First-principles data

## NaKTl2Br4 (space group Cmmm)
MACE-MPA-0 (machine-learned potential) results
bulk modulus: 18 GPa

## TePBr (space group P3m1)
LDA results
bulk modulus: 37 GPa

## BaSr2CaTe4 (space group Cmmm)
PBEsol results
bulk modulus: 36 GPa

## BaYCa2Pt (space group P4/mmm)
PBEsol results
bulk modulus: 35 GPa

## MoNi2Ru (space group P4/mmm)
PBEsol results
bulk modulus: 272 GPa

## Li2BaHfO4 (space group I-42m)
PBEsol results
bulk modulus: 74 GPa

## CoMo3 (space group Immm)
PBEsol results
bulk modulus: 255 GPa

## Al2Ge4O11 (space group P-1)
HSE06+D3(BJ) results
bulk modulus: 49 GPa